We ran PBEsol on perovskite-phase CaTiO3 with 1 titanium substituted for calcium and 1 calcium vacancy for every 8 formula units (lowest arrangement found, stress-free, space group Pmm2, pseudocubic axes a ≤ b ≤ c) (remark: the same calculation in PBEsol on the r2SCAN+rVV10 structure missed its lab check) and found that its clamped-ion permittivity ε∞,a is 6.27, its high-frequency dielectric constant along b is 6.24 and its optical permittivity ε∞ along c is 5.54.

We ran PBEsol on w-Al0.83Sc0.17N:In with In at 8.33% of cation sites (unstressed, disorder represented by a single Al36Sc8In4N48 quasirandom cell) and found that its c-axis longitudinal acoustic velocity with piezoelectric stiffening is 8.89 km/s.

We ran B3LYP-D4/C-PCM with 12 explicit outer waters on the monoanion [TaCl2(OH)4]⁻ in water solution (octahedral, S = 0) and found that its av. Ta–Cl bond distance is 2.638 Å, its mean bond length ⟨Ta–OH⟩ is 1.929 Å, its nHB donated to outer-shell waters is 4 and its nHB accepted from outer-shell waters is 8.

We ran HSE06 on the P–vacancy complex (PSi–VSi) in zinc-blende Si0.5Ge0.5 (an ordered alloy, charge 0, spin 1/2, about C1 symmetry, nucleus: Ge with 3 Si at 2.42 to 2.50 Å, 3.64 Å from the atom with the most spin) (remark: the ground state is unsure; the isotropic part lacks core polarization) and found that its isotropic hyperfine coupling A_iso of the ⁷³Ge nucleus is -34.5 MHz and its uniaxial part (A∥ − A_iso)/2 of the Ge-73 hyperfine tensor is -2.72 MHz.

We ran rev-vdW-DF2 on an ordered monolayer of the phosphonic acid C18H39O3P (R-PO(OH)2 → RPO3* + H2, R = octadecyl) on pristine (111) facet of Cu (remark: not checked against measurements; a small difference, which magnifies errors) and found that its incremental reaction energy per added molecule (3.64 → 4.55 nm⁻², negative if exothermic) is -3.7 eV.

When the gas-phase dissociation C6H5I⁻ → C6H4I (SMILES Ic1[c]cccc1) + H⁻ (parent molecule: iodobenzene) is calculated with ωB97M-V//ωB97X-D3(BJ) (remark: not checked against measurements), the reaction energy for dissociation at 0 K is 4.49 eV.

When H migration by the interstitial mechanism in beta-Si3N4 (P63/m) (path: the lowest for long-range travel along one line, charge -1) is calculated with r²SCAN (remark: not checked against measurements), the migration energy barrier is 0.74 eV, the activation volume for migration (positive when the barrier increases with pressure) is -4.5 Å^3, the dE_m/dε for in-plane biaxial strain, (001) plane (ε > 0 in tension) is 202 meV/%, the smallest signed change in migration barrier per unit tensile strain over all orientations, uniaxial stress along [100] is 15 meV/% and the maximum strain derivative of the migration barrier over orientations, uniaxial stress along [100] (tensile strain positive) is 103 meV/%.

When a free-standing (011) film of 8 cation layers cut from monoclinic (P21/c) ZrO2 (at -1.5% biaxial strain, bare) is calculated with r²SCAN on r²SCAN+rVV10 geometries (remark: not checked against measurements), the surface energy per unit area (mean of both faces, relative to the equally strained crystal) is 1.59 J/m², the E − E_bulk(monoclinic P21/c, unstrained) is 479.2 meV per cation, the energy of the equally strained parent crystal relative to the unstrained bulk monoclinic (P21/c) phase is 22.3 meV per cation and the absolute electrostatic potential energy difference between the vacuum regions on either side of the slab is 0.00 eV.

When the etch step CH2F2(g) → CH2F (on 1 Si) + F (on 1 Si) (CH2F2 breaking its C-F bond) on adsorbate-free Si(100)-p(2×2) with tilted Si–Si dimers (cell area 1.18 nm²) is calculated with r²SCAN+rVV10 (remark: its k-points omit Γ, so the gap may be too wide), the position of the slab's highest filled level prior to reaction, with the vacuum level set to zero is -5.35 eV and the E_LUMO − E_vac of the slab before reaction is -4.91 eV.

When polar o-ZrO2 with 6.25% of the cations replaced by Sr, placed by filling adjacent cation planes normal to its b axis in turn, and 3.12% of the O sites vacant for compensation (Zr30Sr2O62 cell at its equilibrium lattice parameters) is calculated with LDA (remark: not checked against measurements), the computed energy band gap (counting any defect levels) is 3.39 eV.

When N2H4(a) + Br(a) → NH2NH(a) + HBr(a) on an ε-TaN(10-11) slab terminated by N atoms is calculated with harmonic transition-state theory on RPBE//rev-vdW-DF2, the log10 k_fwd (s⁻¹ per site, unit coverages) at 200 °C is -4.2, the log10 k_fwd (s⁻¹ per site, unit coverages) at 300 °C is -1.1, the log10 k_fwd (s⁻¹ per site, unit coverages) at 400 °C is 1.1 and the 300 °C reverse rate constant per site at unit coverages, log10(k/s⁻¹) is 9.2.

When the gas-phase dissociative ionization e⁻ + IrCp(CO)(NCMe) → Ir(CO)(NCMe)⁺ + Cp + 2 e⁻ (NCMe: acetonitrile) is calculated with r²SCAN-D4//ωB97X-D3(BJ) (remark: not checked against measurements), the 0 K thermochemical threshold energy is 10.42 eV.